Computed values

We ran rev-vdW-DF2 on scheelite strontium tungstate (10 GPa) and found that its calculated bandgap energy is 4.46 eV. When LuNbO4 (lutetium niobate) (P-4m2, #115) (10 GPa) is calculated with HSE06@PBE, the calculated bandgap energy is 3.90 eV.